DFT results

Crystal	Space group	System	Method	Remark	Formation enthalpy [eV per atom]
CaFe2SiP	I4mm	-	hybrid DFT (HSE06)	doubtful: it includes the strain energy of another functional's geometry	-0.14
V2CS2	P-3m1	two-dimensional crystal, thickness 1 layer	HSE06+D3(BJ)	doubtful: it includes the strain energy of another functional's geometry	-0.83